## Y7SbSe5 (space group Cmcm)
r²SCAN+rVV10 results
Fermi-level density of states g(EF) in the presence of SOC: 0.46 per eV per atom

## Pd₂Au₅Al (space group Pbam)
r²SCAN results
Fermi-level density of states g(EF) in the presence of SOC: 0.28 per eV per atom